First-principles data

Within DFT-PBE, Sc3In2N5 (R-3m) (+3% biaxial strain in the (0001) plane) is found to have an electron effective mass of 0.68 m_e. Within DFT (LDA), NaMg₄LaAs₄ (P2/m) is found to have an electron effective mass of 0.36 m_e.